crystal	case	functional	remark	EB(Zr 3d5/2) (adsorbate-free surface E_vac = 0, calibrated to one experimental line) [eV]
bare monoclinic ZrO2(001)	surface Zr atom (bonded to 6 O; 0.9 Å below the adsorbate-free surface's top heavy atom) beside reacted SiMe3Cl (split into C3H9Si (on O) and Cl (on Zr)), coverage 0.93 per nm²	HSE06 ΔSCF on r2SCAN+rVV10 geometries	its lab check passed, but had no case like this; the surface is metastable, as it has a lower form; its calibration, in a metal, may not carry over; other products may be lower; less sure for a transition metal in a compound	187.29